Computed values

Within DFT-LDA, ordered In0.2Ga0.8As [R3m, rhombohedral] (remark: doubtful: it includes the strain energy of another functional's geometry) is found to have a formation energy from the elements of -0.28 eV/atom.
Within MACE-MPA-0 (machine-learned potential), Ba1 Cd2 Sb2 [P-3m1, trigonal] is found to have a formation energy from the elements of -0.55 eV/atom.